Q: What does r2SCAN give for BaTiSb2 (space group Cmcm)?
A: The atomic volume is 31.9 Å3/atom.

Task: estimate the PBEsol result for Nb3Cr5 (space group Cmmm).
Answer: crystallographic density D_x 8.251 g cm⁻³, average nearest-neighbor distance 2.575 Å, lattice parameter along the a axis 6.018 Å, lattice parameter b 8.526 Å, lattice constant c 4.226 Å and ⟨d⟩ from the Nb site to its 8 NNs 2.606 Å

Q: What does PBEsol give for Y6NbS12 (space group R-3)?
A: The E_f is -1.78 eV per atom.

Q: What does optB88-vdW give for Mn3GeSn2 (space group P6/mmm) (spins ferromagnetic)?
A: The magnetization M is 1.13 μ_B/atom.

Task: estimate the r2SCAN result for AuZn5 (space group F-43m).
Answer: electronic DOS in a window of about ±0.2 eV centered on the Fermi energy 0.316 states/eV per atom and E − E(Cmmm) 66.82 meV per atom

Q: What does HSE06 give for manganese hexafluorozirconate (MnZrF6) (space group R-3) (remark: doubtful)?
A: The E_f is -3.60 eV per atom.

Task: estimate the GFN1-xTB (tight binding) result for In2PAs (space group P-4m2).
Answer: G_Hill 18.89 GPa, polycrystalline Young's modulus (Hill) 51.31 GPa, E − E(P3m1) -10.98 meV per atom, Poisson's ratio (Voigt–Reuss–Hill average) 0.358, theoretical Vickers hardness (H_v, empirical model) 2.852 GPa and aggregate compressional wave velocity V_P 4.089 km s⁻¹

Q: What does r²SCAN+D3(BJ) give for Ta2W2S7Te (space group P3m1)?
A: The atomic volume is 19.3 Å3/atom.

Task: estimate the HSE06 result for Al4NPAs2 (space group P3m1).
Answer: calculated energy gap 0.53 eV

Q: What does BEEF-vdW give for Pt4Ni5 (space group I4/mmm) (+1.6% biaxial strain in (001), no Poisson relaxation)?
A: The electronic DOS in a window of about ±0.2 eV centered on the Fermi energy is 1.572 states/eV per atom, the spin polarization near E_F is -61.11 % and the maximum site-projected spin moment is 0.791 Bohr magnetons.

Task: estimate the PBEsol result for TiFe4In (space group F-43m) (+2.4% (111) biaxial strain) (remark: doubtful).
Answer: strain energy 14.37 meV per atom and average in-plane stress (σ_xx + σ_yy)/2 (tensile > 0) 7.289 GPa

Task: estimate the mBEEF result for CeZnIn (space group P63/mmc) (+2.25% (11-20) biaxial strain).
Answer: electronic DOS in a window of about ±0.2 eV centered on the Fermi energy 1.352 states/eV per atom, spin polarization near E_F 62.87 % and maximum site-projected spin moment 1.148 Bohr magnetons